Calculated properties

Crystal & Symmetry & Case & Method & Remark & Result & measured \\
\hline
manganese disulphide & P4_2/mnm, no. 136 & - & hybrid DFT (HSE06) & doubtful: this method may have relaxed the cell to another structure than the given one & enthalpy of formation -0.3 eV per atom & MnS2 (Pa-3): formation enthalpy = -53.5 kcal/mol (298 K) \\
CuInS & Pnma, no. 62 & - & MACE-MPA-0 (machine-learned potential) & doubtful: it relaxed to a cell whose proportions differ from the given one's by over 8% & Debye temperature from elastic constants 197.7 K & - \\
AgAlPtTi & I-4m2, no. 119 & - & DFT (PBEsol) & without LO-TO splitting & top zone-centre optical mode 258 cm^-1 & - \\
MgSb2 & Cmce, no. 64 & - & SevenNet-l3i5 (machine-learned potential) & - & atomic volume 29 A^3/atom & - \\
Ti3Co2Si3 & Cmcm & +1.2% uniaxial strain along [010] & DFT (PBEsol) & - & D(E) averaged from about 0.4 eV below to about 0.4 eV above EF 0.787 states/eV per atom; strain energy per atom 1.042 meV per atom; longitudinal stress in uniaxial tension (+) or compression (−) 2.386 GPa & - \\
Cd3Hg2SSe4 & R3m, no. 160 & - & DFT (r2SCAN) & doubtful: the gap is so narrow that the bands may be crossed or inverted & calculated lowest direct band-gap energy E_dir 0.090 eV & - \\
AgGa & Pm-3m, no. 221 & - & rSCAN & - & calculated band gap Eg 0.0 eV & - \\
AgMg3Y4 & P4/mmm, no. 123 & (110) plane strained biaxially by -1% & DFT (PBEsol) & - & D(E) averaged from about 0.2 eV below to about 0.2 eV above EF 1.050 states/eV per atom; strain energy per atom 1.767 meV per atom; average in-plane stress (σxx + σyy)/2 (tensile > 0) -1.085 GPa & - \\